Simulation summary

cubic Zr6ZnSn (space group Pm-3) by DFT-PBEsol -> formation enthalpy -0.28 eV atom⁻¹